Simulation summary

| Compound | Space group | System | Functional | Remark | Result |
|---|---|---|---|---|---|
| F⁻-induced In–N bond scission in the InN model cluster In(OH)2(H2O)-NHIn(OH)2(H2O) in water | - | 3 further explicit waters, etchant at 1 mol/L, a path on which the metal first binds the new group | PBE0-D3(BJ)/SMD//B3LYP-D4 | this method missed its lab check; the metal has fewer neighbors than in many solids, so may react far more easily than its film; the metal may hold too few waters; ωB97M-V's barriers on metals are below measured ones; forms with a further bridge, which can be much lower, were left out | Gibbs energy barrier at 25 °C (largest rise from the reactants or any minimum reached first) 67.2 kJ/mol |
| monoclinic hafnium dioxide | - | (Y_Hf + Mg_Hf) complex, in its lowest form at each charge | HSE06 | the pair may not be bound; not checked against measurements | relaxation volume (charge -3, Fermi level at the valence band top) 9.6 Å³; relaxation volume (charge -3, Fermi level at the conduction band bottom) 9.4 Å³; slope of the formation energy with tensile biaxial strain in the (001) plane (charge -3, Fermi level at the valence band top) -238 meV/%; slope of the formation energy with tensile strain under uniaxial stress along [100] (charge -3, Fermi level at the valence band top) -172 meV/% |
| copper dialuminide | I4/mcm | Si randomly substituted for Al, 6.2 per 100 lattice sites, or 9% of the Al sites, atoms at rest, averaged over directions | r2SCAN + Kubo-Greenwood on PBEsol geometries | - | residual resistivity 8.5 μΩ cm; residual resistivity per defect concentration 1.4 μΩ cm per % of sites |
| gaseous PtMe | - | name: methylplatinum | binary-encounter-Bethe (BEB) theory on G0W0 levels//ωB97X-D3(BJ) | not checked against measurements | total electron-impact ionization cross section at 10 eV 0.580 Å²; total electron-impact ionization cross section at 12 eV 1.70 Å²; total electron-impact ionization cross section at 15 eV 3.48 Å²; total electron-impact ionization cross section at 20 eV 6.15 Å²; total electron-impact ionization cross section at 30 eV 9.36 Å²; total electron-impact ionization cross section at 50 eV 11.6 Å² |
| molybdenum | Im-3m | Cu_Mo + N_i defect complex, 108-site supercell | r2SCAN | not checked against measurements; the interaction reaches far, so further shells and periodic images may matter; only an order of magnitude, with no vibrational entropy | log10 of the equilibrium pairing constant (the pairs' concentration over the product of the lone atoms', all per host atom, in dilute solution at 100 °C) 11.2; log10 of the equilibrium pairing constant (the pairs' concentration over the product of the lone atoms', all per host atom, in dilute solution at 400 °C) 6.3 |
| a single Pt adatom on Al(111) under 1.5% of biaxial compression | - | - | PBEsol | the same calculation in r2SCAN+rVV10 missed its lab check on metal adatoms | adsorption energy from the free atom (negative if bound) -6.675 eV |
| α-aluminium oxide | R-3c | (Y_Al + C_O) complex, charge -1, spin 1/2, about C1 symmetry, nucleus: C with 3 Al at 1.89 to 1.96 Å and 1 Y at 2.20 Å, part of the defect and with the most spin | r2SCAN on HSE06 geometries | in a test radical the isotropic part was over 25% off the all-electron value | isotropic ¹³C hyperfine coupling a 96.0 MHz; axial ¹³C hyperfine coupling b (A∥ = a + 2b) 67.4 MHz |
| added Ru atom in a-SrTiO3 | - | charge +4, Fermi level at mid-gap, mean over cells' lowest sites | HSE06 on r2SCAN geometries | not checked against measurements; a learned potential made the glass | solution energy (against a free Ru atom) -3.19 eV |
| Ru2 Si1 | Pnma | one added atom of ruthenium, having taken the site of one Si, which it pushed off | r2SCAN + defect scattering theory | not checked against measurements; less reliable, as a host atom has left its site; may depend on the cell's size | residual resistivity in the dilute limit (averaged over directions) 112 μΩ cm per at.%; residual resistivity in the dilute limit (along a) 147 μΩ cm per at.%; residual resistivity in the dilute limit (along b) 65.5 μΩ cm per at.%; residual resistivity in the dilute limit (along c) 124 μΩ cm per at.% |
| reaction Mo(CH3NCH2)(N(CH3)2)* → Mo(N(CH3)2)* + CH3NCH2* on Si-terminated Mo3Si(110) precovered with 14.8 Si per nm² | - | 1.35 nm² cell | r2SCAN+rVV10//rev-vdW-DF2 | the same calculation in rev-vdW-DF2 missed its lab check on clean surfaces' barriers; the layer has a lower arrangement that the search missed; the saddle has no imaginary mode on a rigid slab | energy of the transition state less that on the clean surface, both relative to the gas -0.37 eV |
| t-phase HfO2 (space group P42/nmc) with 3.12 cation% Y and 3.12 cation% P | - | stress-free, one quasi-random Hf30YPO64 cell | r2SCAN+rVV10 | the tetragonal cell is distorted, and is tetragonal only on average; the cell is held, and may deform if free | mean Born effective charge of Y 3.96 e; mean Born effective charge of Hf 5.24 e; mean Born effective charge of P 4.07 e; mean Born effective charge of O -2.58 e |
| gaseous thionyl chloride (SOCl2) | - | S atom (bonded to O and 2 Cl), isolated molecule | CCSD(T) with a fixed core hole on r2SCAN+rVV10 geometries | - | core-level S 2p3/2 binding-energy shift (relative to S bonded to 2 H in gaseous H2S) 4.17 eV |
| molybdenum(IV) sulfide | - | S recoil, 2H polytype, bonded to 3 Mo, 150-atom cell at 0 K, at r2SCAN+rVV10's lattice, kicked along [-0.18 -0.82 1 0.12], 50° from pointing at a bonded neighbour, on a line that passes 0.8 Å from the Mo atom 3.9 Å ahead, one trajectory after a recoil of 24.8 eV | r2SCAN molecular dynamics | - | kinetic energy of the struck atom (at 38.94 fs) 5.32 eV; kinetic energy of the struck atom (at 59.2 fs) 3.19 eV; kinetic energy of the struck atom (at 89.38 fs) 0.08 eV; kinetic energy of the struck atom (at 132.53 fs) 0.40 eV; kinetic energy of the struck atom (at 197.31 fs) 0.22 eV; kinetic energy of the struck atom (at 299.04 fs) 0.33 eV |
| formation of RhO* and chd* from RhO(chd)* on the Rh(100) facet | - | chd: 1,3-cyclohexadiene | r2SCAN+rVV10//rev-vdW-DF2 | the same calculation in rev-vdW-DF2 missed its lab check | activation barrier from the adsorbed reactant 0.40 eV |
| baddeleyite (zirconium oxide) | - | (H_i + Ta_Zr) complex, in its lowest form at each charge | HSE06 | the pair may not be bound; not checked against measurements | change in formation energy at a hydrostatic volume change of -1.5% (charge +2, Fermi level at the valence band top) -70 meV; change in formation energy at a hydrostatic volume change of +1.5% (charge +2, Fermi level at the valence band top) 27 meV; change in formation energy at -2% biaxial strain in the (001) plane (charge +2, Fermi level at the valence band top) -224 meV; change in formation energy at +2% biaxial strain in the (001) plane (charge +2, Fermi level at the valence band top) 96 meV; change in formation energy at -1% strain under uniaxial stress along [100] (charge +2, Fermi level at the valence band top) -78 meV; change in formation energy at +1% strain under uniaxial stress along [100] (charge +2, Fermi level at the valence band top) 69 meV |
| Si vacancy near the SiO2/4H-SiC(1-100) interface | - | 3.8 Å into the 4H-SiC from interface 2, at a site bonded to 4 C | r2SCAN | one site in one model; one charge is only metastable; the same calculation in HSE06 missed its lab check | transition level above valence band of 4H-SiC (-3/-4) 2.96 eV |
| an antiparallel bilayer of SnS2 on HfS2 sliding from AbC AcB to AbC BaC stacking | - | sites lettered from the bottom, anions in capitals, strained to a common lattice | optB86b-vdW | not checked against measurements; this method probably binds layers somewhat too strongly | interlayer binding energy (in AbC AcB stacking) 20.64 meV/Å²; sliding barrier (out of AbC AcB stacking) 19.52 meV per unit cell; sliding barrier per area (out of AbC AcB stacking) 1.701 meV/Å²; sliding barrier (out of AbC BaC stacking) 8.59 meV per unit cell |
| short-circuited TaN(111)/Al0.67Sc0.33N(0001)/TaN(111) capacitor with a wurtzite film and Ta-terminated electrodes | - | 8 cation planes thick, ordered alloy with zigzag chains of the rarer cation, rock-salt TaN strained to fit the film, abrupt single-domain model, polarized from bottom to top, with one N moved from the film's outermost layer into the electrode at the bottom interface, one per 55 Å², neutral cell, planes counted from the interface that the polarization points away from | r2SCAN+rVV10 | not checked against measurements; the electrode is strained by up to 5.4%; an electrode reconstructed | defect-induced band shift relative to the Fermi level in cation plane 7 -0.09 eV; defect-induced band shift relative to the Fermi level in cation plane 8 -0.01 eV |
| gas-phase conversion of SiH3Br to SiH4 via protonolysis by H2 with release of HBr | - | - | ωB97X-D3(BJ) | - | activation entropy at 298 K and 1 bar (from separated reactants, singlet path) -104.0 J/(mol K); zero-point contribution to the activation enthalpy (from separated reactants, singlet path) 10.3 kJ/mol |
| V_O near the interfaces of SiO2 on polar-terminated GaN | - | 1.1 Å into the amorphous SiO2 from interface 2, the N face, (000-1), of GaN against SiO2, total charge 0, reaction: Si-Si + a free H atom → Si• + H-Si, or a bridge of H | r2SCAN + harmonic transition-state theory | one path at one site in one model; only H's modes are counted, with one too many at the saddle; no tunnelling; not checked against measurements | kinetic isotope effect on the forward rate, hydrogen over deuterium (at 125 °C) 0.6; kinetic isotope effect on the forward rate, hydrogen over deuterium (at 400 °C) 0.8; kinetic isotope effect on the reverse rate, hydrogen over deuterium (at 125 °C) 2.0; kinetic isotope effect on the reverse rate, hydrogen over deuterium (at 400 °C) 1.4 |
| surface reaction SiH3N(CH3)2_ad → SiH2N(CH3)2_ad + H_ad on Si-terminated MoSi2(112) (tetragonal phase) in the presence of 14.5 coadsorbed F per nm² | - | 1.24 nm² cell | harmonic transition-state theory on r2SCAN+rVV10//rev-vdW-DF2 | the same calculation in rev-vdW-DF2 missed its lab check on clean surfaces' barriers; the surface itself rearranges; the layer has a lower arrangement that the search missed; the barrier may be too high, as the path starts above the reactants' lowest state; the layer rearranges into a higher form than its reference, and a lower one may exist; may include a further rebuilding of the surface; may be too fast, as any rise to the separated fragments isn't counted | log10 of the forward rate constant in s⁻¹ (200 °C) 1.5; log10 of the forward rate constant in s⁻¹ (300 °C) 3.6; log10 of the forward rate constant in s⁻¹ (400 °C) 5.1 |
| 3-atom Nb cluster on α-cristobalite SiO2(101) at 4.9 F nm⁻² | - | lowest form found, unreacted with the surface | PBEsol | the same calculation in r2SCAN+rVV10 missed its lab check; a much lower form may have been missed; rests on an intact structure that is metastable against reacting with the surface; the flat form isn't level | binding energy per atom against isolated adatoms (positive if bound) 3.63 eV; energy to detach one atom as an isolated adatom 5.30 eV; energy per atom relative to the bulk metal 3.66 eV |
| bilayer of α-In2Se3-type Al2Se3 (fourfold side down) sliding from AbBcA BaAcB to AbBcA CbBaC stacking | - | sites lettered from the bottom, anions in capitals | LDA | not checked against measurements; rough, as the gap is nearly or fully closed; the LDA lacks long-range dispersion | interlayer binding energy (in AbBcA BaAcB stacking) 8.89 meV/Å² |
| clean β-Ga2O3(010) | - | ordered monolayer of the carboxylic acid C7H6O2 (R-COOH → RCOO* + H*, R = phenyl, H* on a surface anion), 1.46 molecules per nm², 1 per cell | BEEF-vdW on rev-vdW-DF2 geometries | not checked against measurements; the uncoated surface has a lower, rebuilt form | reaction energy per molecule (from the uncoated surface and the gas, negative if favourable) -2.86 eV |